α-cristobalite SiO2(101) with 4.9 single silanols per nm², surface O atom (bonded to H and Si, and to Sr of the adsorbate; 0.1 Å above the adsorbate-free surface's top heavy atom; one of 2 alike) beside reacted Sr(C5Me5)2 (split into C10H15Sr (on O) and C10H16 (with H from the slab, with no bond to the surface)), coverage 0.61 per nm² | PBEsol ΔSCF on r²SCAN+rVV10 geometries (remark: its lab check passed, but had no case like this; other products may be lower) | BE(O 1s) relative to E_vac of the surface prior to adsorption (single-line experimental calibration): 538.99 eV | ΔBE(O 1s) vs. the substrate peak: 1.05 eV